DFT results

Formula; Symmetry; System; Theory; Longest Pd–neighbour distance in the first coordination sphere [angstrom]; ε_zz (z normal to the (010) plane) [%]
PdNiSi₂ (palladium nickel silicide); P2₁, #4; (010) in-plane biaxial strain of -0.5%; DFT-PBE; 3.079; 0.830